gaseous BeBr2, name: beryllium dibromide / binary-encounter-Bethe (BEB) theory on G0W0 levels//ωB97X-D3(BJ) (remark: not checked against measurements) / k_iz (Maxwellian, T_e = 2 eV) 2.5e-16 m³/s / k_iz (Maxwellian, T_e = 3 eV) 2.3e-15 m³/s / k_iz (Maxwellian, T_e = 5 eV) 1.6e-14 m³/s / k_iz (Maxwellian, T_e = 10 eV) 7.9e-14 m³/s
fourth transition state in the aqueous cleavage of the Si-H bond of SiH(NH2)2-H (a cluster model of hydrogen-rich nitride or polysilazane) by HF2⁻, 3 further explicit waters, etchant at 1 mol/L, associative path; at this point: H transfer / ωB97M-V/SMD//B3LYP-D4 / IAO net charge q(Si) of the central atom 1.64 e / partial charge on the leaving hydrogen from intrinsic atomic orbital analysis -0.58 e
6-atom Sn cluster on clean beta-phase Si3N4(0001), lowest form found, unreacted with the surface / rev-vdW-DF2 (remark: the same calculation in r2SCAN+rVV10 missed its lab check; the surface is metastable, as it has a lower form) / E_b = [n E_adatom/slab − E_cluster/slab − (n − 1) E_slab]/n 0.39 eV / energy to remove one atom from the cluster as an isolated adatom 0.70 eV / fragmentation energy into adsorbed clusters of 3 and 3 atoms 0.41 eV
corundum (Al2O3), lanthanum–vacancy defect pair (LaAl–VO), charge +1, spin 1/2, about C1 symmetry / HSE / total aluminum spin population 0.50 electrons / total lanthanum spin population 0.22 electrons / total oxygen spin population 0.28 electrons
amorphous Al2O3 between TiN(001) electrodes with 5.2 more O per nm², Ti atom (bonded to 4 N at 1.98 to 2.17 Å and 2 O at 2.15 to 2.22 Å; 3.2 Å from the defect's centre; in the electrode's outer plane) at Al on N's site (2.1 Å into the amorphous Al2O3 from the electrode's outer plane) in a stack / r2SCAN ΔSCF (remark: atoms' shifts narrowly missed their lab check; one small model of the interface; the stack has a lower, rebuilt form; includes a wider rearrangement of the stack; atoms move off their sites) / Ti 2p3/2 BE (vs. E_F, calibrated to one measured line) 455.44 eV / Ti 2p BE shift vs. the mean BE inside the defect-free electrode 0.41 eV
H-terminated Si(110) (one H per surface Si atom), etch step (*Si)(*SiH)2Si• + F2(g) → (*Si)(*SiH)2SiF + F(g) (the dangling bond taking F from F2), 1.25 nm² cell / r2SCAN+rVV10 (remark: this method missed its lab check on barriers; no saddle was found; other bonds change too; semilocal DFT tends to lower or remove radicals' barriers) / overall energy barrier (largest increase from any state to a subsequent one, including desorption) 3.67 eV
bare (-111) surface of monoclinic ZrO2, reaction GaMe3 → GaMe2* + Me* (dissociative adsorption), 1.33 nm² cell / r2SCAN+rVV10 (remark: the saddle may be that of another motion) / Δμ_⊥ per cell (TS minus unreacted surface, positive toward vacuum) 0.12 e Å
m-HfO2, yttrium–hydrogen defect pair (Y_Hf–H_i), in its lowest form at each charge / DD-r2SCAN (remark: not checked against measurements) / Ω_rel for q = +1 with E_F at the valence-band maximum 6.5 Å^3 / trace of the relaxation volume tensor for q = +1, E_F at the CBM 7.7 Å^3
clean (111) surface of iridium, band of the rock of CH3 bonded to N (mixed with the antisymmetric deformation of CH3 bonded to N; the highest in wavenumber of 4 such; 3 modes per cell) at the reacting site after the step Hf(NMe2)4 → Hf(NMe2)3* + NMe2*, 1.0 nm² cell / GGA-PBEsol (remark: such values missed their lab check in r2SCAN+rVV10; the product may have lower forms) / intensity-weighted centroid of the harmonic frequencies 1221 cm^-1
amorphous phase of In-Ga-Zn-O with 1:1:2 cation stoichiometry, O atom (neighbours In at 2.12 Å (which has 4 O), In at 2.16 Å (5 O), In at 2.32 Å (5 O), In at 2.40 Å (6 O); 2.87 Å from the defect) at an O vacancy with one H 4.3 Å away (charge 0; as H on metal; the missing O was bonded to 2 In and 2 Zn; the metals nearest to the vacant site are Zn at 1.9 Å, In at 2.1 Å, Zn at 2.2 Å, Zn at 2.6 Å and Zn at 3.2 Å) / r²SCAN (remark: a learned potential made the glass; it may ionize in a larger cell; this form is never the stable one in HSE06) / s-orbital spin population in the atom's PAW sphere 0.005 electrons / on-site p spin magnetisation within the PAW radius 0.040 electrons
F on O's site in amorphous Ga-Zn oxide (Ga:Zn = 2:1), at an O site originally bonded to Ga at 1.84 Å, Ga at 1.88 Å, Zn at 1.96 Å / HISS (remark: a learned potential made the glass; not checked against measurements; one site in one model; includes a lasting rearrangement of the glass) / Fermi level, counted upwards from the conduction band minimum, at which the ion takes two electrons and parts into a neutral O vacancy and a distant ion (charge +1) -0.05 eV
4H-SiC (space group P63mc), interstitial C next to interstitial C, net spin 0 μB at charge +2 and 1 μB at charge +1 / DD-r2SCAN (remark: such values missed their lab check) / 0 K emission peak width (FWHM) for capture of a CBM electron by the +2 charge state 0.57 eV
α-cristobalite SiO2(101) slab bearing 4.9 single silanols (≡Si-OH) per square nanometer of surface, band of the bend of OH bonded to Si (mixed with the Si-O stretch of OH bonded to Si; motion of the slab's own bonds; the lower in wavenumber of 2 such; 3 modes per cell) at the reacting site after the step O-HfCl3* + glycol → O-HfCl2(OCH2CH2OH)* + HCl (earlier: HfCl4 binds at O-H and loses Cl as HCl), 1.6 nm² cell / r2SCAN+rVV10 (remark: such values missed their lab check in r2SCAN+rVV10; the product may have lower forms) / intensity-weighted centroid of the harmonic frequencies 869 cm^-1
transition state of the gas-phase protolysis Nb(N(CH3)2)5 + N2H4 → Nb(N(CH3)2)4(NH2NH) + HN(CH3)2, singlet path / ωB97X-D3(BJ) / distance between the Nb and N atoms of the bond being broken 2.30 angstrom / Mayer bond order of the breaking Nb–N bond 0.47 / distance between the H and N atoms of the bond being broken 1.29 angstrom / Mayer bond order of the breaking H–N bond 0.47 / d(Nb–N) of the forming bond 2.32 angstrom / Mayer's bond order for the nascent niobium-nitrogen bond 0.60
a-InGaZnO4, O atom (neighbours Ga at 1.89 Å (which has 4 O), Zn at 1.93 Å (4 O), In at 2.02 Å (4 O); 3.0 Å from the defect) at an O vacancy with one H 4.1 Å away (charge 0; as H on metal; the missing O was bonded to 2 In, 1 Ga and 1 Zn; the metals nearest to the vacant site are In at 1.9 Å, In at 2.1 Å, Zn at 2.2 Å, Ga at 3.3 Å and Ga at 3.4 Å) / r²SCAN (remark: not checked against measurements; a learned potential made the glass; it may ionize in a larger cell; this form is never the stable one in HSE06) / oxygen-17 isotropic hyperfine coupling (HFC) -37.6 MHz / smallest-magnitude principal value of the ¹⁷O hyperfine tensor -26.9 MHz / ¹⁷O hyperfine tensor eigenvalue of second-largest magnitude -27.2 MHz / principal value of A(¹⁷O) with the largest magnitude -58.7 MHz
hydrolytic Si–N scission mediated by aqueous HF in a Si(NHSiH3)2F-NHSiH3 cluster representing silicon nitride, 3 further explicit waters, etchant at 1 mol/L, associative path / ωB97M-V/SMD//B3LYP-D4 (remark: this method missed its lab check; another of the molecules may react from a side branch more easily; ωB97M-V's Si-N barriers are far below those from measured etch rates) / gas-phase electronic contribution to the activation free energy at 25 °C 8.4 kJ mol⁻¹ / solvation part of ΔG_act (continuum model, T = 25 °C) -13.4 kJ mol⁻¹ / vibrational zero-point term in the activation Gibbs energy at T = 25 °C 2.0 kJ mol⁻¹ / ΔH‡_thermal (25 °C, excl. ZPE) -4.0 kJ mol⁻¹ / entropic contribution (−TΔS‡) to the Gibbs free energy of activation at 25 °C 65.6 kJ mol⁻¹